At the r2SCAN+rVV10 level, an unsupported 6-cation-layer ZrO2 (001) slab cleaved from the tetragonal P42/nmc phase (indexed on a 3.6 × 3.6 × 5.2 Å cell, with 2 HCl taken up on each face per 26 Å² cell) (remark: not checked against measurements) shows a distance between cation planes 1 and 2, counting inward from the surface (average of top and bottom faces) of 2.569 Å, a distance between cation planes 2 and 3, counting inward from the surface (average of top and bottom faces) of 2.603 Å and a distance between cation planes 3 and 4, counting inward from the surface (average of top and bottom faces) of 2.603 Å.
According to r2SCAN+rVV10, a free-standing (010) film of 6 cation layers cut from monoclinic (P21/c) Hf0.5Zr0.5O2 (Hf and Zr in alternate planes, in-plane lattice relaxed, with areas as cut, bare) (remark: not checked against measurements) has a d_1,2 (cation layers numbered from the higher-E_vac surface) of 2.422 Å, a d_2,3 (cation layers numbered from the higher-E_vac surface) of 2.676 Å, a d_3,4 (cation layers numbered from the higher-E_vac surface) of 2.607 Å, a d_4,5 (cation layers numbered from the higher-E_vac surface) of 2.672 Å and a d_5,6 (cation layers numbered from the higher-E_vac surface) of 2.424 Å.
According to r2SCAN+rVV10, a substrate-free HfO2 film with a thickness of 5 cation layers, cut parallel to the (111) plane of the polar Pca21 crystal (polar axis c, with 4 × (O replaced by NH) on each face per 45 Å² cell) (remark: not checked against measurements) has an interlayer spacing between cation layers 1 and 2 (numbered from the positively polarized surface) of 2.930 Å, an interlayer spacing between cation layers 2 and 3 (numbered from the positively polarized surface) of 2.965 Å, an interlayer spacing between cation layers 3 and 4 (numbered from the positively polarized surface) of 2.959 Å and an interlayer spacing between cation layers 4 and 5 (numbered from the positively polarized surface) of 2.895 Å.